PBEsol+D3 predicts that BaHgBi (P63/mmc) has a density of states within about 0.2 eV of the Fermi energy of 0.487 states/eV per atom. DFT (PBEsol) predicts that Hf2Pt3Cu3 (Pmmm) has an enthalpy of formation of -0.55 eV/atom. DFT (PBEsol) predicts that W2Pt4Ni3 (C2/m) has a bulk modulus K of 294 GPa. r2SCAN meta-GGA predicts that Zr3Ti2VNi2 (C2) has an enthalpy of formation of -0.05 eV/atom. WC predicts that Ca2SnO4 (I4/mmm) (at 16 GPa) has a single-crystal elastic constant C33 of 369.3 GPa, a single-crystal elastic constant C44 of 62.70 GPa, a Voigt-Reuss-Hill Poisson ratio ν_VRH of 0.312, a polycrystalline longitudinal sound velocity of 7.892 km s⁻¹, a speed of sound (shear waves, polycrystal) of 4.124 km s⁻¹ and a Debye temperature from elastic constants of 590.2 K. DFT-LDA gives PtIrCu2Al2 (Fmm2) an atomic volume of 13.8 Å3/atom. r2SCAN+D3(BJ) gives C18H10Cl2N2O4 (P21/c) (at 4.5 GPa) a lowest zone-centre optic mode frequency (negative when imaginary) of 55.83 cm⁻¹. HSE06+D3(BJ) gives C6H8Te4 (P1) (at 4 GPa) a calculated minimum vertical band gap of 1.095 eV and a harmonic average of the effective mass of holes over crystal directions of 0.942 m_0. r2SCAN meta-GGA gives TaB12 (Fm-3m) a density of states within about 0.4 eV of the Fermi energy of 0.120 states/eV per atom, a Hill shear modulus of 183.4 GPa, a Young's modulus (Voigt–Reuss–Hill average) of 441.9 GPa, a single-crystal elastic constant C11 of 397.3 GPa, a single-crystal elastic constant C12 of 175.1 GPa and a single-crystal elastic constant C44 of 256.7 GPa. r2SCAN+D4 predicts that LiSb3O4F2 (Amm2) (remark: doubtful) has a CBM effective mass of 0.67 m_0. r2SCAN+rVV10 gives Ca2NiAu3Ga4 (P-4m2) (+1.2% biaxial strain in the (100) plane) an atomic volume of 19.2 Å3/atom. DFT (PBEsol) predicts that Au2ZnGa3 (P42/mcm) (remark: doubtful) has a relative energy E_rel (reference: Pn-3m ordering) of 4.676 meV/atom. DFT-LDA gives RhNiZnGa (F-43m) (+3.6% biaxial strain in the (110) plane) an atomic volume of 12.6 Å3/atom. SevenNet-l3i5 (machine-learned potential) predicts that Zn4SeSTe2 (I-4) has an enthalpy of formation of -0.59 eV/atom. r2SCAN meta-GGA predicts that Cs2LiNF6 (Fm-3m) (at 6 GPa) has an atomic volume of 13.6 Å3/atom. r2SCAN meta-GGA gives ZnIn2SnP4 (Fmm2) a calculated Eg of 1.09 eV. r2SCAN+D3(BJ) gives Ti2VSSe5 (P3m1) an enthalpy of formation of -1.18 eV/atom. WC gives Zr4PtCu (I422) (-2% biaxial strain in the (100) plane) a calculated Eg of 0.00 eV. r2SCAN meta-GGA gives CdHgZn2Te4 (Pmm2) (Pm order with 62% unlike pairs) an atomic volume of 31.8 Å3/atom. DFT (PBEsol) gives CrMn2AlB4 (Pmmm) an atomic volume of 8.3 Å3/atom. WC gives Cu2CdGeS4 (Aem2) (remark: doubtful: it includes the strain energy of another functional's geometry) an enthalpy of formation of -0.43 eV/atom. HSE06 hybrid DFT predicts that Au3NbSeTe3 (R3m) has an atomic volume of 30.5 Å3/atom. PBEsol+DMFT gives VSnS3Se (Pm) (on the lattice of TaSnS3Se) a calculated Eg of 0.00 eV. r2SCAN meta-GGA predicts that MgTa4InC2 (P-6m2) has a crystallographic density Dx of 11.80 g/cm³, a nearest-neighbor distance averaged over all atoms of 2.394 Å, a unit-cell edge length a of 3.131 Å, a lattice parameter c of 14.70 Å and a mean Ta-site bond distance (CN = 3) of 2.178 Å.